DFT results

Au3Ga3Se4Te2 [Cm], on the lattice of In3Ga3Se4Te2 by HSE06+D3(BJ) -> calculated band gap 0.0 eV